Calculated properties

BP (P63/mmc), sheet, 2 layers by r²SCAN -> E_vac − E_VBM 5.34 eV
Hf₃S₄Se₂ (Cm), atomically thin sheet, 2-layer-thick film by vdW-DF-cx (remark: doubtful) -> E_vac − E_VBM 5.95 eV